Calculated properties

Compound; Space group; System; Method; Remark; Lowest principal value of the migration dipole tensor, P_saddle − ⟨P_ground⟩ with the ground state averaged over its orientations (positive when it dilates the lattice) [eV]; Middle eigenvalue of ΔP = P_saddle − ⟨P_ground state⟩, with ⟨ ⟩ the average over orientations (positive for lattice expansion) [eV]; Largest eigenvalue of ΔP_ij = P_ij(saddle) − ⟨P_ij(ground state)⟩ averaged over orientations (positive for lattice expansion) [eV]
wurtzite beryllium oxide; #186; diffusion of interstitial Pt, path: the lowest for long-range travel within one plane, charge 0; HSE06; "a rival form or path lies close; not checked against measurements"; -5.8; -3.5; 6.4
zinc-blende GaP; F-43m; Ge migration by the interstitial mechanism, path: the lowest for long-range travel, charge +2; PBEsol; "a rival form or path lies close; not checked against measurements"; -3.8; -1.8; 8.8
theta-Al2O3; C2/m; Pt migration by the interstitial mechanism, path: the lowest for long-range travel along one line, charge 0; HSE06; not checked against measurements; -2.0; 0.2; 9.1
α-quartz germania; #152; diffusion of interstitial As, path: the lowest for long-range travel, charge -1; PBEsol; "a rival form or path lies close; not checked against measurements"; -3.8; -0.9; 8.3